Relaxed structures from a DFT study of SiH3N(CH3)2 adsorbed on Si-terminated NbSi2(10-12) precovered with 13.7 Si per nm²

They can include metastable forms and reference structures, such as a clean host or a free molecule. Learned potentials proposed many of the starting structures, and made any amorphous part.

A slab (C2H9NNb27Si82), relaxed in rev-vdW-DF2 with the first 45 atoms held:
121
Lattice="14.3393 0 0 -4.658 10.7008 0 0 0 27.5" pbc="T T F"
Si 10.837 1.617 6
Si 6.56 2.243 6.037
Si -0.275 5.184 6
Si 9.787 5.81 6.037
Si 2.952 8.751 6
Si -1.325 9.377 6.037
Si 13.782 0.504 6.487
Si 2.67 4.071 6.487
Si 5.897 7.638 6.487
Nb 8.364 0.541 6.881
Si 4.105 1.081 6.863
Nb 11.592 4.108 6.881
Si 7.332 4.648 6.863
Nb 0.479 7.674 6.881
Si 10.559 8.215 6.863
Nb 0.284 2.986 7.313
Nb 3.511 6.553 7.313
Nb 6.738 10.12 7.313
Nb 1.702 0.082 7.744
Nb 4.929 3.648 7.744
Nb 8.156 7.215 7.744
Si 9.119 3.031 7.763
Si -1.993 6.598 7.763
Si 1.234 10.165 7.763
Si 12.238 1.901 8.138
Si 1.126 5.468 8.138
Si 4.353 9.035 8.138
Si 6.803 2.023 8.588
Si 2.526 2.649 8.626
Si 10.03 5.59 8.588
Si 5.753 6.216 8.626
Si -1.082 9.157 8.588
Si 8.981 9.783 8.626
Si 9.748 0.911 9.076
Si -1.364 4.478 9.076
Si 1.863 8.045 9.076
Nb 4.331 0.947 9.47
Si 0.071 1.487 9.451
Nb 7.558 4.514 9.47
Si 3.298 5.054 9.451
Nb 10.785 8.081 9.47
Si 6.525 8.621 9.451
Nb 10.589 3.393 9.901
Nb -0.523 6.96 9.901
Nb 2.704 10.526 9.901
Si 5.083 3.431 10.313
Nb 0.884 4.065 10.345
Si 8.327 7.016 10.323
Nb 4.111 7.628 10.306
Si -2.803 10.549 10.322
Nb 11.993 0.479 10.373
Si 8.21 2.297 10.675
Si 11.466 5.837 10.716
Si 0.32 9.421 10.715
Si 12.852 3.036 11.148
Si 5.938 5.967 11.132
Si 2.779 2.433 11.172
Si 1.727 6.641 11.166
Si 9.231 9.562 11.179
Si 4.944 10.192 11.156
Si 9.025 4.879 11.585
Si 5.723 1.349 11.667
Si -2.116 8.41 11.666
Nb 3.52 4.946 12.043
Nb 0.33 1.327 12.114
Si 10.367 1.93 12.08
Si -0.739 5.487 12.119
Nb 6.736 8.473 12.125
Si 2.535 9.036 12.14
Nb 3.346 0.233 12.426
Nb 6.574 3.804 12.42
Nb 9.777 7.348 12.516
Nb 7.968 0.928 12.878
Si 1.215 3.777 12.874
Si 4.284 7.465 12.896
Nb 11.202 4.426 12.959
Si 7.494 6.14 13.048
Nb 0.11 8.029 12.979
Si 11.953 0.143 13.125
Si 4.274 2.688 13.251
Si -3.579 9.697 13.346
Si 12.803 2.469 13.516
Si 1.054 10.408 13.547
Si 8.844 3.352 13.566
Si 1.725 6.026 13.697
Si -2.214 6.769 13.74
Si 4.91 9.802 13.741
Si 1.615 1.935 14.437
Si 8.403 8.731 14.357
Si 4.274 5.607 14.476
Si 14.003 0.379 14.749
Si 6.115 7.479 14.679
Si -1.536 9.771 14.734
Si 9.234 6.175 14.899
Si 6.86 4.957 15.028
Si 3.825 1.348 15.207
Si 8.935 1.734 15.314
Si 0.782 4.138 15.255
Si 6.703 0.913 15.442
Si -1.686 3.898 15.399
Si 1.327 7.783 15.385
Si 10.974 0.537 15.539
Si 10.138 4.057 15.566
Si -1.095 7.664 15.661
Si 2.416 5.714 16.136
Si 5.228 9.161 16.13
Si 2.83 9.514 16.185
Si 12.893 1.662 16.473
H -0.134 9.65 17.605
N 2.499 9.618 18.172
H 8.161 0.797 18.291
H 5.588 1.104 18.298
H 1.802 7.615 18.417
H 3.571 7.82 18.536
Si 0.833 10.339 18.49
H 4.513 10.075 18.693
C 2.6 8.265 18.8
C 3.515 10.524 18.799
H 2.518 8.352 19.894
H 0.596 10.009 19.927
H 3.285 10.656 19.869

A slab (C2H9NNb27Si82), relaxed in rev-vdW-DF2 with the first 45 atoms held:
121
Lattice="14.3393 0 0 -4.658 10.7008 0 0 0 27.5" pbc="T T F"
Si 10.837 1.617 6
Si 6.56 2.243 6.037
Si -0.275 5.184 6
Si 9.787 5.81 6.037
Si 2.952 8.751 6
Si -1.325 9.377 6.037
Si 13.782 0.504 6.487
Si 2.67 4.071 6.487
Si 5.897 7.638 6.487
Nb 8.364 0.541 6.881
Si 4.105 1.081 6.863
Nb 11.592 4.108 6.881
Si 7.332 4.648 6.863
Nb 0.479 7.674 6.881
Si 10.559 8.215 6.863
Nb 0.284 2.986 7.313
Nb 3.511 6.553 7.313
Nb 6.738 10.12 7.313
Nb 1.702 0.082 7.744
Nb 4.929 3.648 7.744
Nb 8.156 7.215 7.744
Si 9.119 3.031 7.763
Si -1.993 6.598 7.763
Si 1.234 10.165 7.763
Si 12.238 1.901 8.138
Si 1.126 5.468 8.138
Si 4.353 9.035 8.138
Si 6.803 2.023 8.588
Si 2.526 2.649 8.626
Si 10.03 5.59 8.588
Si 5.753 6.216 8.626
Si -1.082 9.157 8.588
Si 8.981 9.783 8.626
Si 9.748 0.911 9.076
Si -1.364 4.478 9.076
Si 1.863 8.045 9.076
Nb 4.331 0.947 9.47
Si 0.071 1.487 9.451
Nb 7.558 4.514 9.47
Si 3.298 5.054 9.451
Nb 10.785 8.081 9.47
Si 6.525 8.621 9.451
Nb 10.589 3.393 9.901
Nb -0.523 6.96 9.901
Nb 2.704 10.526 9.901
Nb 12.001 0.479 10.319
Si 5.083 3.433 10.311
Si 8.325 7.009 10.33
Nb 4.114 7.641 10.339
Si -2.807 10.549 10.318
Nb 0.887 4.059 10.351
Si 8.216 2.274 10.701
Si 11.451 5.839 10.699
Si 0.311 9.43 10.697
Si 2.807 2.433 11.149
Si 5.943 5.973 11.146
Si 1.735 6.649 11.122
Si 12.859 3.057 11.16
Si 9.242 9.543 11.17
Si 4.931 10.165 11.189
Si 9.009 4.883 11.612
Si 5.754 1.336 11.666
Si -2.154 8.414 11.656
Nb 0.309 1.32 12.127
Si 10.424 1.889 12.113
Nb 3.539 4.956 12.072
Si -0.762 5.505 12.108
Si 2.468 9.05 12.092
Nb 6.738 8.484 12.166
Nb 3.325 0.238 12.427
Nb 6.591 3.783 12.403
Nb 9.762 7.34 12.514
Si 12.244 0.191 12.878
Si 1.323 3.676 12.887
Nb 11.212 4.429 12.932
Nb 0.059 8.049 12.915
Nb 7.996 0.848 12.967
Si 4.202 7.482 12.953
Si 7.479 6.146 13.102
Si 4.291 2.686 13.255
Si -3.558 9.676 13.378
Si 8.862 3.286 13.534
Si 1.552 6.003 13.474
Si 12.775 2.495 13.578
Si 0.985 10.449 13.568
Si -2.253 6.798 13.755
Si 5.391 10.193 13.827
Si 8.472 8.688 14.375
Si 1.544 1.907 14.503
Si 4.498 5.55 14.49
Si 6.013 7.685 14.62
Si 13.946 0.335 14.786
Si -1.544 9.752 14.758
Si 6.814 4.703 14.95
Si 1.499 7.826 15.141
Si 3.301 9.482 15.132
Si 3.786 1.333 15.201
Si 0.742 4.151 15.246
Si 8.801 6.285 15.187
Si 12.57 4.024 15.398
Si 8.79 1.904 15.497
Si 10.031 4.188 15.503
Si 6.696 0.73 15.552
Si -0.985 7.646 15.622
Si 2.47 5.752 15.842
Si 10.75 0.613 15.863
Si 12.804 1.733 16.392
Si 5.263 9.124 16.426
H 4.66 4.587 17.57
H 2.445 2.989 17.731
H 4.816 6.367 17.656
N 2.822 5.642 17.846
C 4.294 5.492 18.074
H 2.874 7.748 18.135
H 0.48 4.431 18.33
H 1.256 7.007 18.33
Si 1.932 4.166 18.477
C 2.328 6.877 18.529
H 4.501 5.428 19.154
H 2.504 6.8 19.613
H 2.322 4.108 19.918

A slab (C2H9NNb27Si82), relaxed in rev-vdW-DF2 with the first 45 atoms held:
121
Lattice="14.3393 0 0 -4.658 10.7008 0 0 0 27.5" pbc="T T F"
Si 10.837 1.617 6
Si 6.56 2.243 6.037
Si -0.275 5.184 6
Si 9.787 5.81 6.037
Si 2.952 8.751 6
Si -1.325 9.377 6.037
Si 13.782 0.504 6.487
Si 2.67 4.071 6.487
Si 5.897 7.638 6.487
Nb 8.364 0.541 6.881
Si 4.105 1.081 6.863
Nb 11.592 4.108 6.881
Si 7.332 4.648 6.863
Nb 0.479 7.674 6.881
Si 10.559 8.215 6.863
Nb 0.284 2.986 7.313
Nb 3.511 6.553 7.313
Nb 6.738 10.12 7.313
Nb 1.702 0.082 7.744
Nb 4.929 3.648 7.744
Nb 8.156 7.215 7.744
Si 9.119 3.031 7.763
Si -1.993 6.598 7.763
Si 1.234 10.165 7.763
Si 12.238 1.901 8.138
Si 1.126 5.468 8.138
Si 4.353 9.035 8.138
Si 6.803 2.023 8.588
Si 2.526 2.649 8.626
Si 10.03 5.59 8.588
Si 5.753 6.216 8.626
Si -1.082 9.157 8.588
Si 8.981 9.783 8.626
Si 9.748 0.911 9.076
Si -1.364 4.478 9.076
Si 1.863 8.045 9.076
Nb 4.331 0.947 9.47
Si 0.071 1.487 9.451
Nb 7.558 4.514 9.47
Si 3.298 5.054 9.451
Nb 10.785 8.081 9.47
Si 6.525 8.621 9.451
Nb 10.589 3.393 9.901
Nb -0.523 6.96 9.901
Nb 2.704 10.526 9.901
Nb 12 0.479 10.322
Si 5.08 3.43 10.31
Nb 0.891 4.067 10.345
Si 8.324 7.018 10.327
Nb 4.117 7.631 10.319
Si -2.811 10.551 10.318
Si 8.212 2.272 10.695
Si 11.471 5.844 10.693
Si 0.312 9.428 10.699
Si 12.861 3.054 11.145
Si 2.789 2.441 11.169
Si 5.946 5.976 11.159
Si 1.728 6.64 11.159
Si 9.237 9.545 11.18
Si 4.936 10.159 11.193
Si 9.008 4.896 11.599
Si 5.75 1.344 11.666
Si -2.139 8.415 11.653
Nb 0.307 1.321 12.12
Si 10.427 1.893 12.112
Nb 3.533 4.958 12.073
Si -0.745 5.499 12.11
Si 2.49 9.034 12.109
Nb 6.747 8.484 12.193
Nb 3.326 0.242 12.417
Nb 6.582 3.785 12.404
Nb 9.784 7.337 12.482
Si 12.229 0.197 12.901
Si 1.242 3.756 12.881
Nb 11.212 4.427 12.892
Si 4.214 7.47 12.914
Nb 0.078 8.034 12.913
Nb 7.992 0.861 12.963
Si 7.471 6.144 13.101
Si 4.268 2.7 13.254
Si -3.556 9.666 13.371
Si 8.857 3.3 13.481
Si 0.988 10.442 13.547
Si 12.775 2.506 13.554
Si 1.678 6.015 13.663
Si -2.228 6.787 13.731
Si 5.346 10.162 13.842
Si 1.51 1.91 14.474
Si 8.479 8.485 14.46
Si 4.303 5.638 14.554
Si 5.955 7.71 14.639
Si -1.526 9.762 14.734
Si 13.92 0.262 14.778
Si 6.625 4.723 14.934
Si 3.764 1.351 15.205
Si 1.46 7.88 15.185
Si 3.185 9.6 15.21
Si 0.766 4.18 15.274
Si 12.589 3.997 15.396
Si 10.017 4.262 15.358
Si 6.646 0.883 15.498
Si 8.783 1.992 15.497
Si 8.496 6.149 15.494
Si -0.963 7.668 15.601
Si 10.715 0.66 15.827
Si 2.418 5.832 16.141
Si 12.791 1.71 16.377
Si 5.175 9.202 16.391
H 10.438 8.286 16.958
N 8.61 6.457 17.548
H 7.756 8.403 17.457
H 11.245 6.003 17.591
H 6.595 7.084 17.775
Si 10.295 7.109 17.854
H 9.122 4.428 17.957
H 7.377 4.804 18.046
C 7.605 7.458 17.997
C 8.385 5.178 18.278
H 7.696 7.635 19.08
H 10.298 7.507 19.292
H 8.474 5.344 19.364

A slab (Nb27Si81), relaxed in rev-vdW-DF2 with the first 45 atoms held:
108
Lattice="14.3393 0 0 -4.658 10.7008 0 0 0 27.5" pbc="T T F"
Si 10.837 1.617 6
Si 6.56 2.243 6.037
Si -0.275 5.184 6
Si 9.787 5.81 6.037
Si 2.952 8.751 6
Si -1.325 9.377 6.037
Si 13.782 0.504 6.487
Si 2.67 4.071 6.487
Si 5.897 7.638 6.487
Nb 8.364 0.541 6.881
Si 4.105 1.081 6.863
Nb 11.592 4.108 6.881
Si 7.332 4.648 6.863
Nb 0.479 7.674 6.881
Si 10.559 8.215 6.863
Nb 0.284 2.986 7.313
Nb 3.511 6.553 7.313
Nb 6.738 10.12 7.313
Nb 1.702 0.082 7.744
Nb 4.929 3.648 7.744
Nb 8.156 7.215 7.744
Si 9.119 3.031 7.763
Si -1.993 6.598 7.763
Si 1.234 10.165 7.763
Si 12.238 1.901 8.138
Si 1.126 5.468 8.138
Si 4.353 9.035 8.138
Si 6.803 2.023 8.588
Si 2.526 2.649 8.626
Si 10.03 5.59 8.588
Si 5.753 6.216 8.626
Si -1.082 9.157 8.588
Si 8.981 9.783 8.626
Si 9.748 0.911 9.076
Si -1.364 4.478 9.076
Si 1.863 8.045 9.076
Nb 4.331 0.947 9.47
Si 0.071 1.487 9.451
Nb 7.558 4.514 9.47
Si 3.298 5.054 9.451
Nb 10.785 8.081 9.47
Si 6.525 8.621 9.451
Nb 10.589 3.393 9.901
Nb -0.523 6.96 9.901
Nb 2.704 10.526 9.901
Nb 11.998 0.482 10.326
Si 5.083 3.427 10.309
Nb 0.889 4.067 10.346
Si 8.328 7.01 10.326
Nb 4.113 7.635 10.322
Si -2.806 10.551 10.318
Si 8.213 2.277 10.701
Si 11.464 5.84 10.703
Si 0.313 9.426 10.7
Si 5.942 5.977 11.137
Si 2.79 2.441 11.172
Si 12.857 3.057 11.155
Si 1.727 6.636 11.161
Si 9.244 9.55 11.17
Si 4.931 10.17 11.187
Si 9.01 4.884 11.605
Si 5.752 1.34 11.67
Si -2.137 8.412 11.657
Nb 0.313 1.324 12.123
Si 10.41 1.905 12.111
Nb 3.542 4.957 12.067
Si -0.748 5.5 12.115
Si 2.487 9.04 12.103
Nb 6.748 8.489 12.159
Nb 3.335 0.239 12.421
Nb 6.584 3.795 12.406
Nb 9.774 7.344 12.508
Si 12.22 0.192 12.905
Si 1.228 3.775 12.88
Nb 11.206 4.433 12.93
Si 4.215 7.477 12.919
Nb 0.083 8.034 12.92
Nb 7.995 0.864 12.966
Si 7.474 6.152 13.075
Si 4.283 2.686 13.255
Si -3.556 9.683 13.356
Si 8.853 3.313 13.546
Si 12.778 2.499 13.566
Si 1 10.434 13.562
Si 1.713 6.026 13.672
Si -2.218 6.792 13.748
Si 5.335 10.122 13.822
Si 8.488 8.69 14.379
Si 1.583 1.938 14.451
Si 4.36 5.617 14.527
Si 6.013 7.656 14.612
Si -1.532 9.764 14.745
Si 13.983 0.354 14.776
Si 6.79 4.793 14.95
Si 8.864 6.268 15.116
Si 3.801 1.344 15.214
Si 1.459 7.87 15.199
Si 3.253 9.53 15.24
Si 0.791 4.188 15.279
Si -1.723 4.029 15.378
Si 6.686 0.799 15.535
Si 8.797 1.931 15.507
Si 10.075 4.194 15.511
Si -0.984 7.667 15.63
Si 10.774 0.639 15.79
Si 2.461 5.823 16.132
Si 12.814 1.742 16.375
Si 5.306 9.149 16.381
